Simulation summary

Within SOGGA, Ba2HoTaO6 (I4/m) is found to have a largest atomic spin magnetic moment of 3.831 μB.